compound & symmetry & method & μ$_{n}$ computed using full matrix elements [cm²/(V s)] \\
\hline
BeZnSi2As4 & I-4 & full matrix elements in PBEsol, on HSE06's bands & 440 \\
MgCdSe$_{2}$ & P-4m2 & full matrix elements in PBEsol, on HSE06's bands & 380 \\
TbBiSe$_{3}$ & R3m & full matrix elements in PBEsol, on HSE06's bands & 100 \\
K$_{2}$NaAlAs$_{2}$ & Ibam & full matrix elements in PBEsol, on HSE06's bands & 280 \\